Calculated properties

Formula	Space group	Case	expt.	Method	ΔH_f [eV/atom]
Ba2O8Sn3	C2/m, monoclinic	-	-	r2SCAN meta-GGA	-2.28
ScNb0.5Ta0.5O4	P2/c, monoclinic	disordered solid solution	-	r2SCAN meta-GGA	-3.42
MnCo0.5Ni0.5Si	Pnma	random alloy	-	r2SCAN meta-GGA	-0.48
MgTe0.375Se0.625	P63mc, hexagonal	disordered solid solution	-	r2SCAN+rVV10	-1.28
NiS3SnZr	P21/m, monoclinic	-	-	r2SCAN+rVV10	-1.03
LaPd0.25Ni0.75Ge2	Cmcm, orthorhombic	disordered solid solution	-	r2SCAN meta-GGA	-0.83
Sc0.625Y0.375AlO3	Pnma, orthorhombic	disordered solid solution	-	r2SCAN meta-GGA	-3.58
Ru0.733Fe0.267Si	Pm-3m, cubic	disordered solid solution	-	r2SCAN meta-GGA	-0.51
Ca0.5Sr0.5SiO3	P-1, triclinic	disordered solid solution	-	r2SCAN meta-GGA	-3.25
InSbSe	Pm, monoclinic	-	-	r2SCAN+rVV10	-0.41
Zr5Ge0.75Pt2.25	P63/mcm	random alloy	-	r2SCAN meta-GGA	-0.87
In2MnS2Se2	R3m, rhombohedral	-	-	r2SCAN+rVV10	-0.74
IrSe4Ta	Cm, monoclinic	-	-	r2SCAN+rVV10	-0.74
GdTi0.5Sc0.5O3	Pnma, orthorhombic	disordered solid solution	-	r2SCAN+U	-3.71
Cu2Zn0.25Mg0.75SiSe4	Pmn21	random alloy	-	r2SCAN meta-GGA	-0.60
C3O2Zr6	C2/m, monoclinic	-	-	r2SCAN meta-GGA	-1.69
CuPt-ordered AsGa2P	R3m, rhombohedral	-	-	r2SCAN meta-GGA	-0.48
A-type O3Y2	-	-	O3Y2 (C): formation enthalpy -1905.3 kJ/mol, or -3.9494 eV/atom (298 K)	r2SCAN meta-GGA	-3.82
CuEuOSe	P4/nmm, tetragonal	-	-	r2SCAN meta-GGA	-1.85
IrNiSr2	R3m, rhombohedral	-	-	r2SCAN+rVV10	-0.17
half-Heusler MgNiBi	F-43m	-	-	r2SCAN meta-GGA	-0.21
Ba2Ir3O9	I23, cubic	-	-	r2SCAN meta-GGA	-1.59
Ge0.881Ti0.119O2	P42/mnm, tetragonal	disordered solid solution	-	r2SCAN meta-GGA	-1.98
N2TaY	Pnma, orthorhombic	-	-	r2SCAN meta-GGA	-1.63
tetragonal FeO6ReSr2	-	-	-	r2SCAN meta-GGA	-2.43
Cr0.25Fe0.75B4	Pnnm, orthorhombic	disordered solid solution	-	r2SCAN meta-GGA	-0.14
CaSc2S4	Pnma	-	-	r2SCAN meta-GGA	-2.28
Ca0.5Bi1.5Ru2O7	Fd-3m	random alloy	-	r2SCAN meta-GGA	-1.45
BrNPa	R-3m, rhombohedral	-	-	r2SCAN+rVV10	-1.98
MgSi0.625Ge0.375P2	I-42d, tetragonal	disordered solid solution	-	r2SCAN meta-GGA	-0.48
Zn0.636Cd0.364S	F-43m, cubic	disordered solid solution	-	r2SCAN meta-GGA	-0.90
BeTe0.923S0.077	F-43m	random alloy	-	r2SCAN meta-GGA	-0.50